According to r2SCAN+rVV10//rev-vdW-DF2, the reaction Ru(EtCp)(dmpd)(g) + 13/3 HCHO(g) → Ru(s) + 7 C2H2(g) + 13/3 CO(g) + 22/3 H2(g) (dmpd: 2,4-dimethylpentadienyl) (remark: this method missed its lab check, putting depositions too far uphill) has an electronic reaction energy of 20.57 eV, a reaction free energy with each gas at 1 bar (200 °C) of 9.25 eV, a reaction free energy with each gas at 1 bar (300 °C) of 7.31 eV and a reaction free energy with each gas at 1 bar (400 °C) of 5.35 eV.
According to ωB97M-V/SMD//B3LYP-D4, the second intermediate in the aqueous cleavage of the Ge-Ge bond of Ge(OH)2F-GeH3 (a cluster model of germanium) by HF (3 further explicit waters, etchant at 1 mol/L, associative path; at this point: with the bond broken and a new group on the center) has an intrinsic atomic orbital charge on the central Ge of 1.91 e and an intrinsic atomic orbital charge on the leaving Ge of -0.30 e.
According to DD-PBE0 on HSE06 geometries, a substitutional osmium impurity at the magnesium site in B1 magnesium oxide (charge +1, spin 1/2, about D4h symmetry, nucleus: Os with 6 O at 2.07 to 2.14 Å, part of the defect and with the most spin) has a net spin on the atom (in its Voronoi cell) of 0.796 electrons.
According to r2SCAN, O-site N near the a-HfO2/a-InGaZn4O7 interface (layer: amorphous InGaZn4O7, distance from interface 2: 4.0 Å, bonded atoms: 1 Ga + 2 Zn) (remark: one site in one model; the glass itself may hold the carrier; includes a wider rearrangement of the stack; not converged with the cell's size; an unsure charge correction; the same calculation in HSE06 missed its lab check) has a transition level above valence band of amorphous InGaZn4O7 (+5/+2) of 0.78 eV.
According to PBEsol, the Co impurity on the (111) surface of cubic copper (space group #225) (unreconstructed stepped (332) surface, 11.7 Å wide terraces, close-packed B steps with triangular microfacets, decorated with one Co adatom every 7.6 Å along the edge) (remark: converged only to about 0.04 eV) has a change in the work function from the clean surface's of -0.05 eV.
According to LAK on r2SCAN geometries, an In atom (bonded to 5 O; 3.55 Å from the defect) at interstitial H (charge -1; as H on metal; nearest metals In at 1.9 Å, In at 2.8 Å, In at 2.8 Å, In at 3.1 Å and In at 3.5 Å) in amorphous In2O3 (a-In2O3) (remark: such values missed their lab check, which had only other elements; a learned potential made the glass; usually not the lowest form at this charge) has a quadrupole coupling C_Q of ¹¹⁵In of 203 MHz.
At the transition-state theory on RPBE//r2SCAN+rVV10 level, the reaction O-Ta(NtBu)(NEt2)2* + H2O → O-Ta(NtBu)(NEt2)(OH)* + HNEt2 (co-reactant's ligand exchange; following O-H* + Ta(NtBu)(NEt2)3 → O-Ta(NtBu)(NEt2)2* + HNEt2; the grafted Ta is bonded to one O of the surface) on amorphous Ta2O5 with 4.7 OH/nm² (surface cell area 1.27 nm²) (remark: r2SCAN+rVV10 missed its lab check on barriers; one patch of a glass that a learned potential made; the starting surface has a lower form) shows a log10 of the rate of crossing the barrier in s⁻¹ (from the gas at 1 Torr, per free site, 300 °C) of 2.9, a log10 of the rate of crossing the barrier in s⁻¹ (from the gas at 1 Torr, per free site, 400 °C) of 2.8, a log10 of the rate constant of crossing the barrier in s⁻¹ (from the adsorbed state, 100 °C) of 10.6, a log10 of the rate constant of crossing the barrier in s⁻¹ (from the adsorbed state, 200 °C) of 11.1, a log10 of the rate constant of crossing the barrier in s⁻¹ (from the adsorbed state, 300 °C) of 11.5 and a log10 of the rate constant of crossing the barrier in s⁻¹ (from the adsorbed state, 400 °C) of 11.7.
At the r2SCAN + T-matrix and Boltzmann transport level, Ge on Al's site in AlSb (space group F-43m) (charge -1, Ge relaxed off the site, like an interstitial beside a vacancy, no free-carrier scattering, 1e20 defects/cm³) (remark: this method missed its lab check on dopants that give free carriers; the defect's scattering is probably a little low) shows a mean phonon-defect scattering rate (0.5 THz) of 0.16 ns⁻¹, a mean phonon-defect scattering rate (1 THz) of 5.2 ns⁻¹, a mean phonon-defect scattering rate (1.5 THz) of 110 ns⁻¹, a mean phonon-defect scattering rate (2 THz) of 93 ns⁻¹ and a mean phonon-defect scattering rate (3 THz) of 71 ns⁻¹.
According to HSE06, the oxygen self-interstitial paired with a substitutional zirconium impurity at the hafnium site in o-hafnium oxide (space group #29) (charge +1, spin 1/2, about C1 symmetry, nucleus: O with 1 O at 1.31 Å, 1 Zr at 2.16 Å and 2 Hf at 2.19 to 2.84 Å, part of the defect, 1.31 Å from the atom with the most spin) (remark: this charge is never the stable one; the electron may be partly the host's own) has an isotropic ¹⁷O hyperfine coupling a of -31.8 MHz, an axial ¹⁷O hyperfine coupling b (A∥ = a + 2b) of -65.4 MHz, a quadrupole coupling eQVzz/h of ¹⁷O of -14.4 MHz, a field-gradient asymmetry η of 0.66, a net spin on the atom (in its Voronoi cell) of 0.357 electrons and a net s spin on the atom (in its PAW sphere) of 0.006 electrons.
According to rev-vdW-DF2, the transition state for diffusion of H into the stepped Rh(211) surface (1.4 H atoms/nm², between its most stable site up to 2.15 Å deep and that 2.15 to 4.3 Å deep) has a height of H above the clean surface's top atoms of -4.74 Å, a distance from H to the nearest Rh of 1.67 Å and a Bader charge of H of -0.11 e.
At the rev-vdW-DF2 level, the activated complex for oxygen diffusion into the (100) face of tungsten (1.2 O atoms per nm², between the lowest-energy site up to 2.15 Å below the surface and the lowest-energy site 2.15–4.3 Å below it) shows a height of O above the clean surface's top atoms of -2.97 Å, a distance from O to the nearest W of 1.94 Å and a Bader charge of O of -1.27 e.
At the transition-state theory on ωB97M-V//r2SCAN+rVV10 level, the reaction O-H* + O-Si(nPr)(OMe)2* → (O)2Si(nPr)(OMe)* + MeOH (later ligand exchange; following O-H* + Si(nPr)(OMe)3 → O-Si(nPr)(OMe)2* + MeOH; the grafted Si is bonded to one O of the surface) on amorphous SiO2 with 4.1 OH/nm² (surface cell area 1.45 nm²) (remark: r2SCAN+rVV10 missed its lab check on barriers; one patch of a glass that a learned potential made) shows a log10 of the rate constant of crossing the barrier in s⁻¹ (100 °C) of -6.0, a log10 of the rate constant of crossing the barrier in s⁻¹ (200 °C) of -2.4, a log10 of the rate constant of crossing the barrier in s⁻¹ (300 °C) of 0.0 and a log10 of the rate constant of crossing the barrier in s⁻¹ (400 °C) of 1.6.
According to r2SCAN, a regular Si-Si bond with added 2 H near the interface of SiO2 on Si0.75Ge0.25(001) strained to Si (1.6 Å into the Si0.75Ge0.25 from interface 1) (remark: one site in one model; one charge is only metastable; the defect moves or rebonds away from this site; includes a wider rearrangement of the stack; its depth differs with its charge; the same calculation in HSE06 missed its lab check) has a transition level above valence band of Si0.75Ge0.25 (+1/0) of -0.86 eV.
According to HSE06 ΔSCF on r2SCAN geometries, a substitutional nitrogen impurity at the oxygen site paired with a substitutional fluorine impurity at the oxygen site in zircon-type hafnium silicate (charge 0, atom: N with 1 Si at 1.62 Å and 2 Hf at 2.08 to 2.13 Å, part of the defect) (remark: such values missed their lab check) has a core-level N 1s binding-energy shift (relative to N on O's site at charge -1) of 0.78 eV.
According to harmonic transition-state theory on r2SCAN+rVV10//rev-vdW-DF2, the Langmuir–Hinshelwood step Si2H6* + F* → SiH3SiH2* + HF* on F-precovered (15.7 F per nm²), Si-terminated TaSi2(10-12) (1.53 nm² surface supercell) (remark: the same calculation in rev-vdW-DF2 missed its lab check on clean surfaces' barriers; the surface itself rearranges; the layer rearranges into a lower form than its reference; it may split as it lands; the layer rearranges into a higher form than its reference, and a lower one may exist; the layer has a lower arrangement that the search missed; the search may have missed a lower arrangement of the layer; may include a further rebuilding of the surface) has a log10 of the forward rate constant in s⁻¹ (200 °C, per site at unit coverages) of -18.8, a log10 of the forward rate constant in s⁻¹ (300 °C, per site at unit coverages) of -13.2 and a log10 of the forward rate constant in s⁻¹ (400 °C, per site at unit coverages) of -9.3.
According to PBE0-D3(BJ)/SMD//B3LYP-D4 with no outer waters and a literature proton hydration energy, the loss of one H⁺ and 2 H2O from [Hg(C6H5N3)(H2O)5]²⁺ to give [Hg(C6H5N3)(OH)(H2O)2]⁺ in aqueous solution (ligand, in any protonation state: benzotriazole) (remark: the same calculation in ωB97M-V/SMD missed its lab check; the method's mean absolute error on like measurements is 4.1 log units) has a pKa at 25 °C of -3.6.
According to PBEsol ΔSCF on r2SCAN+rVV10 geometries, a C atom (in a molecule with no bond to the surface; bonded to 3 H and C; one of 3 alike) of intact adsorbed (2,4-dimethylpentadienyl)(ethylcyclopentadienyl)ruthenium on hydroxylated α-Al2O3(0001) surface with 15.3 bridging OH groups per nm² (at a coverage of 0.73/nm²) (remark: its lab check passed, but had no case like this) has a core-level C 1s binding energy (from the vacuum level of the adsorbate-free surface, calibrated to one measured line) of 289.57 eV.
According to r2SCAN ΔSCF on r2SCAN+rVV10 geometries, a surface O atom (bonded to 5 La; 3.3 Å below the adsorbate-free surface's top heavy atom) beside reacted XeF2 (split into Xe (with no bond to the surface) and 2 × F (on La)) on hydroxylated (0001) surface of hexagonal La2O3 with 10.0 OH groups per nm² (at a coverage of 0.83/nm²) (remark: its lab check passed, but had no case like this; one of several forms of this termination; the surface is metastable, as it has a lower form; other products may be lower; a little less sure, as it converged slowly) has a core-level O 1s binding energy (from the vacuum level of the adsorbate-free surface, calibrated to one measured line) of 531.83 eV.
At the DD-r2SCAN level, a substitutional phosphorus impurity at the nitrogen site in wurtzite aluminum nitride (total magnetization (μB): 1 for q = +3, 0 for q = +2) (remark: the same atoms are lower as another defect; such values missed their lab check) shows an emission width at 0 K (electron capture at charge +3) of 0.60 eV.
According to HSE06-D3(BJ)//r2SCAN+rVV10 with a ωB97M-V cluster correction, the etch step (*N)2(*NH)Hf(NH2) + HF(g) + H2O(g) → (*N)2(*NH)HfF + H2O(g) + NH3(g) (HF replacing NH2, with H2O as the proton's relay; Hf in place of the reacting Si atom; the site also has a dative bond to *NH) on (0001)-oriented β-Si3N4 covered by NH2 and NH species at respective areal densities of 6.0 and 6.0 per nm² (1.50 nm² supercell) (remark: not checked against measurements) has a reaction energy (from the separated reactants to the separated products) of -1.33 eV, a reaction energy (from the separated reactants to the adsorbed products, before desorption) of -2.22 eV and a desorption energy of both gaseous products of 0.89 eV.
At the PBEsol level, Ir_4 on clean monoclinic WO3(001) (putative global minimum, unreacted with the surface) (remark: the same calculation in r2SCAN+rVV10 missed its lab check) shows an energy per atom relative to the bulk metal of 2.56 eV, a binding energy per atom against free atoms (positive if bound) of 5.82 eV and an energy to split into adsorbed clusters of 2 and 2 atoms of 3.01 eV.
At the HSE06 on r2SCAN geometries level, α-Ga2O3 (R-3c) doped with In on 6.25% of the Ga sites (2.6×10²¹ cm⁻³) (periodically repeated neutral dopants, lattice constants fixed at the undoped r2SCAN values, no SOC) (remark: not checked against measurements) shows a number of free carriers per dopant in the host's bands of 0.00, a theoretical band gap of the undoped host of 4.616 eV and a theoretical gap between the doped cell's filled and empty bands (at the sampled k-points) of 4.612 eV.
At the LAK on r2SCAN geometries level, an O atom (bonded to 3 In and 1 Ga; 3.72 Å from the defect) at an O vacancy holding one H (charge +1; as H on metal; the missing O was bonded to 4 In; nearest metals In at 2.2 Å, In at 2.2 Å, In at 2.4 Å, In at 2.6 Å and In at 3.6 Å) in amorphous ternary oxide containing indium and gallium in a mole ratio of 2 to 1 (remark: such values missed their lab check; a learned potential made the glass) shows a quadrupole coupling C_Q of ¹⁷O of -1.34 MHz.
At the detailed balance with unit sticking on r2SCAN+rVV10//rev-vdW-DF2 level, SiI3CH3 adsorbed on Si-terminated Mo5Si3(110) (remark: the same calculation in rev-vdW-DF2 missed its lab check on binding energies) shows a log10 of the desorption rate constant in s⁻¹ (200 °C) of 8.7, a log10 of the desorption rate constant in s⁻¹ (300 °C) of 10.2 and a log10 of the desorption rate constant in s⁻¹ (400 °C) of 11.2.